Computed values

| Formula | Space group | experiment | Theory | Remark | Result |
|---|---|---|---|---|---|
| triclinic Na2Ca6Mn8Si15H3O42(BO3) | P1, triclinic | - | r2SCAN+U | - | maximum on-site magnetic moment 4.24 μB; magnetization 0.00 T; min(E_non-FM) − E_FM -11 meV per magnetic atom |
| Er5Pd2Cu2 | I4/mmm | - | DFT (r2SCAN) | 4f moments left out; the magnetic order is undecided | maximum on-site magnetic moment 0.23 μB; magnetization 0.07 T; absolute spin polarisation at the Fermi level 11 %; min(E_non-FM) − E_FM 6 meV per magnetic atom |
| trigonal Co5Pt6Si | P-3m1, trigonal | - | DFT (r2SCAN) | the magnetic order is undecided | maximum on-site magnetic moment 2.26 μB; magnetization 0.83 T; absolute spin polarisation at the Fermi level 62 %; min(E_non-FM) − E_FM 1 meV per magnetic atom |
| triclinic MoGa6Al7Sb6As7O | P1, triclinic | - | r2SCANh | - | maximum on-site magnetic moment 2.53 μB; magnetization 0.07 T |
| Pd7RhS8 | Pm | - | DFT (r2SCAN) | - | maximum on-site magnetic moment 0.58 μB; magnetization 0.00 T; min(E_non-FM) − E_FM -18 meV per magnetic atom |
| Cs5BaPd9Se12 | Cmme | - | DFT (r2SCAN) | the magnetic order is undecided | maximum on-site magnetic moment 0.15 μB; magnetization 0.00 T; absolute spin polarisation at the Fermi level 0.00 %; min(E_non-FM) − E_FM -1 meV per magnetic atom |
| CsGdI4 | Pbcm | - | DFT (r2SCAN) | the magnetic order is undecided | maximum on-site magnetic moment 7.00 μB; magnetization 0.00 T; min(E_non-FM) − E_FM 0.0 meV per magnetic atom |
| monoclinic Co2ScAl3O8 | P21, monoclinic | - | r2SCAN+U | - | maximum on-site magnetic moment 2.56 μB; magnetization 0.00 T; min(E_non-FM) − E_FM -16 meV per magnetic atom |
| α-VTeO4 | P21/c | - | r2SCAN+U+rVV10 | the magnetic order is undecided | maximum on-site magnetic moment 0.71 μB; magnetization 0.15 T; min(E_non-FM) − E_FM 0.0 meV per magnetic atom |
| trigonal Hf2Ru5Ga2 | P-3m1, trigonal | - | DFT (r2SCAN) | the magnetic order is undecided | maximum on-site magnetic moment 1.61 μB; magnetization 0.00 T; absolute spin polarisation at the Fermi level 0.00 %; min(E_non-FM) − E_FM -2 meV per magnetic atom |
| Ba7Ru8O32 | P-4 | - | DFT (r2SCAN) | the magnetic order is undecided | maximum on-site magnetic moment 0.80 μB; magnetization 0.03 T; absolute spin polarisation at the Fermi level 89 %; min(E_non-FM) − E_FM -3 meV per magnetic atom |
| Gd10Lu3Sc3O24 | R-3 | - | DFT (r2SCAN) | the magnetic order is undecided | maximum on-site magnetic moment 6.85 μB; magnetization 0.00 T; min(E_non-FM) − E_FM -3 meV per magnetic atom |
| hexagonal MnAu3Sn4 | P63mc, hexagonal | - | DFT (r2SCAN) | the magnetic order is undecided | maximum on-site magnetic moment 4.31 μB; magnetization 0.00 T; absolute spin polarisation at the Fermi level 0.00 %; min(E_non-FM) − E_FM -2 meV per magnetic atom |
| orthorhombic Ti4W6O25 | Cmmm, orthorhombic | - | r2SCAN+U | the magnetic order is undecided | maximum on-site magnetic moment 0.13 μB; magnetization 0.01 T; absolute spin polarisation at the Fermi level 3 % |
| monoclinic VF4 | C2/c, monoclinic | - | r2SCAN+U+rVV10 | - | maximum on-site magnetic moment 0.75 μB; magnetization 0.00 T; min(E_non-FM) − E_FM -9 meV per magnetic atom |
| RbTl3Cr2V2Cl12 | Pm | - | DFT (r2SCAN) | the magnetic order is undecided | maximum on-site magnetic moment 3.36 μB; magnetization 0.00 T; min(E_non-FM) − E_FM -87 meV per magnetic atom |
| tetragonal Ni5Fe4S4 | I4/m, tetragonal | - | DFT (r2SCAN) | - | maximum on-site magnetic moment 3.04 μB; magnetization 0.00 T; absolute spin polarisation at the Fermi level 0.00 %; min(E_non-FM) − E_FM -25 meV per magnetic atom |
| hexagonal VMnP | P-62m, hexagonal | - | r2SCAN+rVV10 | - | maximum on-site magnetic moment 2.40 μB; magnetization 0.23 T; absolute spin polarisation at the Fermi level 9 %; min(E_non-FM) − E_FM -145 meV per magnetic atom |
| rhombohedral NiPt3 | R-3m, rhombohedral | - | DFT (r2SCAN) | - | maximum on-site magnetic moment 1.16 μB; min(E_non-FM) − E_FM -28 meV per magnetic atom |
| tetragonal FePt2Hg | P4/mmm, tetragonal | - | DFT (r2SCAN) | - | maximum on-site magnetic moment 3.43 μB; magnetization 0.00 T; absolute spin polarisation at the Fermi level 0.00 %; min(E_non-FM) − E_FM -17 meV per magnetic atom |
| cubic TaNi6Be | Fm-3m, cubic | - | DFT (r2SCAN) | the magnetic order is undecided | maximum on-site magnetic moment 0.12 μB; magnetization 0.07 T; absolute spin polarisation at the Fermi level 72 %; min(E_non-FM) − E_FM 3 meV per magnetic atom |
| LiPrCo26Ni14Al4B12 | R3m | - | DFT (r2SCAN) | 4f moments left out | maximum on-site magnetic moment 1.61 μB; absolute spin polarisation at the Fermi level 34 %; min(E_non-FM) − E_FM 28 meV per magnetic atom |
| triclinic GdIn6GaSe20 | P1, triclinic | - | r2SCAN+rVV10 | the magnetic order is undecided | maximum on-site magnetic moment 6.99 μB; magnetization 0.10 T; min(E_non-FM) − E_FM 0.0 meV per magnetic atom |
| orthorhombic LiLa2FeO6 | Pmna, orthorhombic | - | r2SCAN+U | - | maximum on-site magnetic moment 3.16 μB; magnetization 0.00 T; absolute spin polarisation at the Fermi level 0.00 %; min(E_non-FM) − E_FM -12 meV per magnetic atom |
| GdNi3 | P63/mmc | GdNi3 (R-3m): saturation moment per atom = 1.64 μB | DFT (r2SCAN) | - | maximum on-site magnetic moment 7.14 μB; magnetization 1.33 T; absolute spin polarisation at the Fermi level 42 % |
| monoclinic Ti2Cr2ZnSi7 | C2/c, monoclinic | - | DFT (r2SCAN) | - | maximum on-site magnetic moment 1.39 μB; magnetization 0.00 T; absolute spin polarisation at the Fermi level 0.00 %; min(E_non-FM) − E_FM -10 meV per magnetic atom |
| Pt7Al | P4/mbm | - | DFT (r2SCAN) | the magnetic order is undecided | maximum on-site magnetic moment 0.20 μB; magnetization 0.06 T; absolute spin polarisation at the Fermi level 13 %; min(E_non-FM) − E_FM -1 meV per magnetic atom |
| triclinic GdIn11Ge6Te36 | P1, triclinic | - | r2SCAN+rVV10 | the magnetic order is undecided | maximum on-site magnetic moment 7.03 μB; magnetization 0.04 T; min(E_non-FM) − E_FM 0.0 meV per magnetic atom |
| triclinic Gd7Cu15AuTaO32 | P1, triclinic | - | r2SCAN+U | the magnetic order is undecided | maximum on-site magnetic moment 6.89 μB; magnetization 0.84 T; min(E_non-FM) − E_FM 0.0 meV per magnetic atom |
| rhombohedral NbVC2 | R-3m, rhombohedral | - | DFT (r2SCAN) | the magnetic order is undecided | maximum on-site magnetic moment 0.32 μB; magnetization 0.00 T; absolute spin polarisation at the Fermi level 0.00 %; min(E_non-FM) − E_FM -1 meV per magnetic atom |
| NaO2 | Pnnm | - | DFT (r2SCAN) | - | maximum on-site magnetic moment 0.31 μB; magnetization 0.00 T; min(E_non-FM) − E_FM -9 meV per magnetic atom |
| monoclinic RuVO2F6 | C2, monoclinic | - | r2SCAN+rVV10 | - | maximum on-site magnetic moment 1.19 μB; magnetization 0.00 T; min(E_non-FM) − E_FM -192 meV per magnetic atom |